{"formula": "monoclinic (P21/c) Hf0.5Zr0.5O2 with Gd on 12.5% of the cation sites, Ge on 6.25% of the cation sites and compensating vacancies on 3.12% of the O sites", "case": "stress-free, one quasi-random Hf13Zr13Gd4Ge2O62 cell", "xc": "hybrid DFT (HSE06)", "remark": "the cell is held, and may deform if free", "mean strain-clamped static permittivity, electronic plus ionic": 18.1, "lowest principal clamped static permittivity ε^S": 15.7, "intermediate principal static dielectric constant (strain-clamped)": 18.5, "largest principal static relative permittivity ε^S": 20.0}
{"formula": "anatase-type TiO2 containing 1 oxygen vacancy and 2 Ti-site Al for every 8 formula units", "case": "one special quasirandom structure, unstressed, P-1, a ≤ b in the ideal anatase setting, single-domain constant-strain response at 0 K", "xc": "DFT-PBEsol", "remark": "the same calculation in r2SCAN+rVV10 missed its lab check; the anatase cell is partly reconstructed", "average static dielectric constant": 19.4, "static k-value in the a direction": 16.1, "static κ along the b axis": 23.0, "c-axis static κ": 19.0}